Simulation summary

With ωB97X-D3(BJ), we obtain for gaseous ZrCl4(C2H4)⁻ (doublet, anion of: tetrachloro(ethylene)zirconium) a smallest Cl-Zr-Cl angle of 92 degrees and a largest Cl-Zr-Cl angle of 170 degrees.